Simulation summary

According to RPBE, SrAl2Si2 (space group P-3m1) has a density of states within about 0.2 eV of the Fermi level of 0.122 states/eV per atom.
At the AM05 level, hexagonal TiRuCN (space group P6$_3$mc) shows a density of states within about 0.2 eV of the Fermi level of 0.462 states/eV per atom.
According to PBEsol, L12 Pd$_3$Sc has a density of states within about 0.2 eV of the Fermi level of 0.666 states/eV per atom, a mean Fermi velocity of 3.673 10⁵ m/s, a shear modulus (Hill average) of 71.37 GPa, a Young's modulus (Hill average) of 187.7 GPa, an elastic constant C11 of 229.0 GPa and an elastic constant C12 of 139.0 GPa.
According to LDA, HfZrMoN3 (space group Imm2) has a density of states within about 0.2 eV of the Fermi level of 0.391 states/eV per atom.